Computed values

* Ba2NiN2 [I4/mmm]: r2SCAN meta-GGA maximum phonon frequency 803 1/cm, ω_LO,max at Γ 803 1/cm, average phonon wavenumber 225 1/cm, Θ_D from the first moment of the phonon DOS 432 K, maximum phonon gap width Δω_max 379 1/cm, zero-point vibrational energy 41.9 meV/atom
* La2NiMnO6 [P21/c]: r²SCAN+U maximum phonon frequency 678 1/cm, average phonon wavenumber 325 1/cm, Θ_D from the first moment of the phonon DOS 624 K, maximum phonon gap width Δω_max 32 1/cm, zero-point vibrational energy 60.5 meV/atom, isochoric specific heat capacity (298 K) 0.408 J g⁻¹ K⁻¹
* MgIn2F8 [C2/m, No. 12]: r2SCAN meta-GGA maximum phonon frequency 691 1/cm, ω_LO,max at Γ 691 1/cm, average phonon wavenumber 284 1/cm, Θ_D from the first moment of the phonon DOS 545 K, maximum phonon gap width Δω_max 65 1/cm, zero-point vibrational energy 52.8 meV/atom
* BaLa2CrO5 [Immm, No. 71]: r²SCAN+U (remark: has imaginary modes; may be too low, without LO-TO splitting) maximum phonon frequency 730 1/cm
* Ba3Ta6Si4O26 [P-62m, No. 189]: r2SCAN meta-GGA maximum phonon frequency 1235 1/cm, ω_LO,max at Γ 1234 1/cm, average phonon wavenumber 407 1/cm, Θ_D from the first moment of the phonon DOS 780 K, maximum phonon gap width Δω_max 128 1/cm, zero-point vibrational energy 75.6 meV/atom
* BaCaSnSb2 [Cmc21, No. 36]: r²SCAN+rVV10 (remark: may be too low, without LO-TO splitting) maximum phonon frequency 193 1/cm
* Mg14NiMnO16 [Pmmm, No. 47]: r²SCAN+U maximum phonon frequency 693 1/cm, ω_LO,max at Γ 688 1/cm, average phonon wavenumber 386 1/cm, Θ_D from the first moment of the phonon DOS 741 K, maximum phonon gap width Δω_max 0 1/cm, zero-point vibrational energy 71.9 meV/atom
* Ba3Nb2MoO9 [P-3m1]: r²SCAN+U (remark: may be too low, without LO-TO splitting) maximum phonon frequency 748 1/cm
* Y2MgIrO6 [P21/c, No. 14]: r2SCAN meta-GGA maximum phonon frequency 689 1/cm, average phonon wavenumber 350 1/cm, Θ_D from the first moment of the phonon DOS 671 K, maximum phonon gap width Δω_max 13 1/cm, zero-point vibrational energy 65.0 meV/atom, isochoric specific heat capacity (298 K) 0.394 J g⁻¹ K⁻¹
* Hf6O [R-3]: r2SCAN meta-GGA maximum phonon frequency 427 1/cm, average phonon wavenumber 161 1/cm, Θ_D from the first moment of the phonon DOS 310 K, maximum phonon gap width Δω_max 215 1/cm, zero-point vibrational energy 30.0 meV/atom, isochoric specific heat capacity (298 K) 0.150 J g⁻¹ K⁻¹
* ilmenite-type zinc metagermanate [R-3, No. 148]: r2SCAN meta-GGA maximum phonon frequency 721 1/cm, ω_LO,max at Γ 709 1/cm, average phonon wavenumber 388 1/cm, Θ_D from the first moment of the phonon DOS 745 K, maximum phonon gap width Δω_max 10 1/cm, zero-point vibrational energy 72.2 meV/atom
* MgZn2WO6 [R3, No. 146]: r2SCAN meta-GGA maximum phonon frequency 847 1/cm, ω_LO,max at Γ 847 1/cm, average phonon wavenumber 356 1/cm, Θ_D from the first moment of the phonon DOS 683 K, maximum phonon gap width Δω_max 43 1/cm, zero-point vibrational energy 66.3 meV/atom